First-principles data

Q: What does LDA (VWN) give for a substitutional aluminum impurity at the zinc site ($\mathrm{Al_{Zn}}$) (site 2 of 3) in CaSc$_{2}$Zn$_{9}$ (space group No. 12) (1 in 27)?
A: The density of states within about 0.4 eV of the Fermi level is 0.602 states/eV per atom.

Q: What does PET-OMat-S (machine-learned potential) give for VMo$_{4}$GeSi$_{2}$ (space group No. 140)?
A: The elastic constant C44 is 95.30 GPa, the Poisson's ratio (Hill average) is 0.285, the longitudinal speed of sound in a polycrystal is 6.704 km/s, the transverse speed of sound in a polycrystal is 3.675 km/s and the elastic Debye temperature is 501.3 K.

Q: What does PBEsol give for CaSc2In3 (space group P4/mmm) (remark: without LO-TO splitting)?
A: The highest zone-center phonon is 194 cm⁻¹.

Task: estimate the HSEsol+SOC result for HfAgZn(11$\bar{2}$0) (space group No. 187) (11.3 Å film) (remark: doubtful: it includes the strain energy of another functional's geometry).
Answer: surface energy 1.78 J/m²

Task: estimate the r2SCAN+D3(BJ) result for a substitutional selenium impurity at the silicon site ($\mathrm{Se_{Si}}$) in 1T-silicon ditelluride (space group No. 164) (5.56% Se).
Answer: lattice constant a 3.792 Å, lattice constant c 6.716 Å, mean distance from the doped site to its 6 nearest neighbours 2.850 Å and change in volume per atom 0.393 %

Task: estimate the optB88-vdW result for SrYAuSe$_{3}$(0 1 0) (space group No. 11) (8.2 Å film).
Answer: electron affinity 3.94 eV

Q: What does HSE06 give for AuAg$_{3}$In$_{8}$(1 1 1) (space group No. 221) (7.6 Å film)?
A: The work function is 3.88 eV.

Q: What does SevenNet-l3i5 (machine-learned potential) give for BaMgCu2 (space group R-3m)?
A: The volume is 25.6 Å³ per atom.

Q: What does PBEsol give for Co substituting for Pd in Ba2Pd6AuB (space group R-3m) (1 in 24)?
A: The density of states within about 0.4 eV of the Fermi level is 0.358 states/eV per atom, the spin polarisation near the Fermi level is -23.38 %, the net spin moment of the cell is 1.136 μB and the largest spin moment on one atom is 1.273 μB.

Task: estimate the Stillinger-Weber (force field) result for Hg$_{3}$STe$_{2}$(0 1 0) (space group No. 44) (13.4 Å film).
Answer: surface energy 0.45 J/m²

Q: What does r2SCAN+rVV10 give for NbCr(1 1 0) (space group No. 221) (6.5 Å film)?
A: The density of states within about 0.2 eV of the Fermi level is 0.848 states/eV per atom, the spin polarisation near the Fermi level is -36.69 % and the largest spin moment on one atom is 2.653 μB.

Task: estimate the HSE06 result for ScBi$_{2}$S$_{4}$Cl (space group No. 12).
Answer: volume 24.9 Å³ per atom

Task: estimate the LDA result for Ti$_{3}$NbFe$_{2}$(1 1 0) (space group No. 123) (6.2 Å film).
Answer: density of states within about 0.2 eV of the Fermi level 0.786 states/eV per atom

Q: What does PET-MAD-S 1.6 (machine-learned potential) give for a substitutional aluminum impurity at the molybdenum site ($\mathrm{Al_{Mo}}$) in NbMoSi$_{2}$C$_{4}$ (space group No. 156) (1 in 4)?
A: The substitution energy is -1.25 eV.

Task: estimate the HSE06 result for a neutral hydrogen-site vacancy ($\mathrm{V_{H}}$) (site 1 of 2) in K$_{4}$H$_{3}$Cl (space group No. 65) (48-atom cell).
Answer: computed widest gap near the Fermi level 2.555 eV, computed gap between filled and empty levels 1.266 eV, net spin moment of the cell 1 μB and largest spin moment on one atom 0.024 μB

Task: estimate the PBEsol result for BaSr3Mg2Si4O14 (space group Cm).
Answer: energy of mixing from Ba2MgSi2O7 and Sr2MgSi2O7 in the P-421m structure 0.847 meV/atom